DFT-r2SCAN run on c-Ge (Fd-3m) at a substitutional C doping level of 6.8×10²⁰ cm⁻³ (atomic fraction 1.56%), periodic array of neutral dopants, at the undoped r2SCAN lattice, site symmetry -43m (remark: not checked against measurements) finished: mean bond distance between the carbon atom and its first neighbours = 2.122 Å, off-centre displacement of carbon = 0.00 Å, ⟨dNN⟩ of the replaced atom in the pure host = 2.458 Å
DFT-r2SCAN run on bulk InAs (F-43m) in which 3.12% of the indium sites are occupied by carbon (impurity density 5.6×10²⁰ cm⁻³), periodic array of neutral dopants, at the undoped r2SCAN+rVV10 lattice, site symmetry -43m (remark: not checked against measurements) finished: mean bond distance between the carbon atom and its first neighbours = 2.145 Å, off-centre displacement of carbon = 0.00 Å, ⟨dNN⟩ of the replaced atom in the pure host = 2.634 Å